Simulation summary

We ran MACE-MPA-0 (machine-learned potential) on rhombohedral Ag2ReMoO6 (R-3, #148) and found that its volume is 12.3 Å³ per atom.

When orthorhombic CoCuSb6 (Pmn21, #31) is calculated with LDA, the volume is 22.9 Å³ per atom.